DFT results

Cs2AgRhF6 in #225 | BLYP | bulk elastic modulus: 41 GPa
perovskite YRuO3 | DFT (r2SCAN) | bulk elastic modulus: 203 GPa
AgGaSe2O8 in C2/m | DFT-PBEsol | bulk elastic modulus: 45 GPa
GaAl3PN3 in Pm | DFT-PBEsol | bulk elastic modulus: 153 GPa
Y2Si in #140 | DFT-PBEsol | bulk elastic modulus: 67 GPa
HfMoTi2Si4 in #6 | PET-OMat-S (machine-learned potential) | bulk elastic modulus: 160 GPa
TiCuSiP in #129 | DFT-PBEsol | bulk elastic modulus: 151 GPa
Ni6In5Sn in R32 | SevenNet-l3i5 (machine-learned potential) | bulk elastic modulus: 104 GPa
HfGeO4 in I-4m2 | DFT-PBEsol | bulk elastic modulus: 187 GPa [measured: HfGeO4 (I41/a): bulk modulus = 242 GPa]
RuCu5 in #65 | MACE-MPA-0 (machine-learned potential) | bulk elastic modulus: 147 GPa
Ba2PI in #166 | DFT-PBEsol | bulk elastic modulus: 29 GPa
SnHfO3 in #11 | DFT-PBEsol | bulk elastic modulus: 91 GPa
CaIn2O4 in #227 | DFT-PBEsol | bulk elastic modulus: 131 GPa
NbWVC3 in #38 | PET-MAD-S 1.6 (machine-learned potential) | bulk elastic modulus: 267 GPa
VWCN in Pmn21 | DFT-PBEsol | bulk elastic modulus: 377 GPa
CsRbGeF4Br2 in #119 | DFT-PBEsol | bulk elastic modulus: 14 GPa
KCuAl2Se4 in #82 | DFT-PBEsol | bulk elastic modulus: 39 GPa
Ca2AuMg in P4/mmm | BLYP | bulk elastic modulus: 36 GPa
CuSb2 in #58 | DFT-PBEsol | bulk elastic modulus: 79 GPa
Cd2SnSiBi4 in #121 | MACE-MPA-0 (machine-learned potential) | bulk elastic modulus: 30 GPa
WNi2 in #191 | HISS | bulk elastic modulus: 298 GPa
CaSc2Rh3 in #123 | HSE12s | bulk elastic modulus: 114 GPa
Li2CuBi in #216 | PET-OMat-S (machine-learned potential) | bulk elastic modulus: 45 GPa
NbZr5N6 in P4/mmm | DFT-PBEsol | bulk elastic modulus: 277 GPa